{"compound": "MgO", "space_group": "Fm-3m", "method": "DFT-PBEsol", "unit-cell edge length a [angstrom]": 4.210, "mass density [g/cm^3]": 3.588, "average nearest-neighbor distance [angstrom]": 2.105, "measured": "a = 4.216 Å (rock salt, powder, 298 K, X-ray diffraction), density = 3.58 g/cm³ (periclase, 298 K)"}
{"compound": "Mg4Ca2SSe5", "space_group": "P-1", "method": "DFT-r2SCAN", "ε(0)": 20.9}
{"compound": "Zr4GeSi", "space_group": "I422", "system": "-1.5% biaxial strain in the (100) plane", "method": "r²SCAN+rVV10", "density of states within about 0.2 eV of the Fermi energy [states/eV per atom]": 0.426, "ΔE vs. the undeformed cell [meV atom⁻¹]": 7.854, "⟨σ∥⟩ (tension positive) [GPa]": -4.401}
{"compound": "GaPdRh2", "space_group": "I4/mmm", "method": "r²SCAN+D3(BJ)", "density of states within about 0.2 eV of the Fermi energy [states/eV per atom]": 1.209, "⟨vF⟩ [10⁵ m/s]": 2.391, "isotropically averaged Drude plasma energy [eV]": 4.211, "in-plane Drude plasma frequency [eV]": 4.271, "bare c-axis plasma frequency ωp,c [eV]": 4.090, "directionally averaged resistivity–mean free path product [10⁻¹⁶ Ω m²]": 8.774}